According to DFT-PBE, a $\mathrm{Y_{Zn}}^{0}$ center in Y$_{2}$RhZn in P4/mmm, #123 (32-atom cell, μ$_{i}$ = μ$_{i}$(pure element)) has a formation energy of 2.09 eV. At the DFT (LDA) level, the (11-20) surface of MgSnN2 in R3m (10.1 Å film) shows an ionization potential of 5.20 eV. According to DFT-PBEsol, the In$_{3}$PSb$_{2}$ (11$\bar{2}$0) surface in P3m1, #156 (8.9 Å thick film) has a ⟨d$_{NN}$⟩ of 2.672 Å, a z$_{max}$ − z$_{min}$ of the slab's atomic positions of 7.649 Å and a shortest interatomic distance d$_{min}$ of 2.517 Å. At the DFT-PBEsol level, a $\mathrm{Nb_{Ta}}$ center in TaFe$_{2}$ in Fd$\bar{3}$m, #227 (on 1 of 8 sublattice sites) shows a ΔE$_{sub}$ of 0.19 eV. According to MACE-MPA-0 (machine-learned potential), HfSnGeSiO$_{8}$ in C2, #5 has an E$_{f}$ of -2.42 eV per atom. At the DFT-PBEsol level, the fcc Al (001) surface (10.0 Å thick film) shows a calculated band-gap energy of 0.00 eV. As measured, bulk Al (Fm-3m) has a band gap of 0 eV (a metal, no gap). At the PET-MAD-S 1.6 (machine-learned potential) level, Ta2W2CN3 in Fmm2 shows an atomic volume of 10.6 Å3/atom. At the SevenNet-0 (machine-learned potential) level, TaW6 in C2/m shows an E$_{f}$ of -0.12 eV per atom. According to MS2, Al$_{3}$As$_{2}$P in I$\bar{4}$m2, #119 has an atomic volume of 22.1 Å3/atom. At the DFT (LDA) level, a sheet of rhombohedral Bi2Te3 in R-3m (2 layers) shows an electron effective mass m* of 0.08 m₀. At the DFT-PBEsol level, the Ba$_{3}$Sc$_{2}$O$_{6}$ (101) surface in I4/mmm, #139 (12.1 Å thick film) shows a specific surface energy of 0.74 J m-2. At the DFT-PBEsol level, the HfTiN$_{2}$ (11$\bar{2}$0) surface in P$\bar{6}$m2, #187 (7.6 Å thick film) shows a ⟨d$_{NN}$⟩ of 2.064 Å, a z$_{max}$ − z$_{min}$ of the slab's atomic positions of 6.100 Å and a shortest interatomic distance d$_{min}$ of 1.953 Å. At the WC level, the Si-I (110) surface (5.8 Å thick hydrogen-passivated film) shows an ionization potential of 4.84 eV. At the GFN1-xTB (tight binding) level, WNbS2Se2 in P3m1 shows a DOS near E$_{F}$ (about ±0.4 eV) of 0.522 states/eV per atom. At the DFT-r2SCAN level, the (100) surface of PtPdGeSi in Pmn21 (5.4 Å film) shows a ⟨d$_{NN}$⟩ of 2.408 Å, a z$_{max}$ − z$_{min}$ of the slab's atomic positions of 3.585 Å and a shortest interatomic distance d$_{min}$ of 2.359 Å. At the DFT-PBE level, InGaAl2As2Sb2 in Fmm2 (remark: doubtful: the gap is so narrow that the bands may be inverted) shows a harmonic mean of the directional hole effective masses of 0.061 m₀.